rhombohedral IrNiSi4 (R-3m), substitutional Sb impurity at the Si site (4-fold site), substitution level 1/16 by PBEsol => ΔE_sub 1.73 eV
VFe4AlSi2 (R-3m), Ta substituting for V, 1 in 4 by r2SCAN => ΔE_sub 0.66 eV
Cu3Si (C2/m), Zn substituting for Si, 1 in 8 by r2SCAN => ΔE_sub -0.36 eV
Zr2Ru3In (P4/mmm), Au substituting for Ru (next to 6 Ru and 8 Zr), 1 in 12 by PBEsol (remark: doubtful) => ΔE_sub 0.13 eV
monoclinic Pd2NiTe4 (C2/m), substitutional Fe impurity at the Pd site, substitution level 1/8 by r2SCAN => ΔE_sub 1.30 eV
tetragonal Ba3Fe2SnO9 (P4/mmm), substitutional Zn impurity at the Fe site, substitution level 1/4 by HSE06 (remark: doubtful: the cell isn't fully relaxed) => ΔE_sub 2.16 eV
monoclinic CuSn2As3 (Cc), substitutional S impurity at the As site (site 2 of 3), substitution level 1/18 by MS-PBEl (remark: doubtful: it includes the strain energy of another functional's geometry) => ΔE_sub 0.35 eV
monoclinic In3Ga2Al3As8 (Cm), substitutional Zn impurity at the Ga site (site 1 of 2), substitution level 1/6 by r2SCAN+rVV10 (remark: doubtful: it includes the strain energy of another functional's geometry) => ΔE_sub 0.82 eV
trigonal Hf3Ir2CuAl3 (P31m), substitutional Au impurity at the Ir site, substitution level 1/6 by r2SCAN => ΔE_sub 1.08 eV
cubic Bi2Pd (Pa-3), substitutional Pb impurity at the Bi site, substitution level 1/16 by PET-OMat-S (machine-learned potential) => ΔE_sub 0.12 eV
AgSn5Sb4 (Fmmm), In substituting for Sn (next to 1 Ag and 5 Sb), 1 in 15 by r2SCAN => ΔE_sub -0.21 eV
Sn4Ge5Si7 (P3m1), Pb substituting for Si (site 5 of 7), 1 in 21 by SOGGA (remark: doubtful: it includes the strain energy of another functional's geometry) => ΔE_sub 0.51 eV